Simulation summary

Within r2SCAN+rVV10, tetragonal Cs2SnCl4 [I4/mmm, #139] is found to have a ΔH_f of -1.87 eV atom⁻¹.

Within r²SCAN, hexagonal PdS [P63/mmc, #194] is found to have a ΔH_f of -0.24 eV atom⁻¹. In the lab, PdS (P42/m) shows a formation enthalpy of -18 kcal/mol (298 K).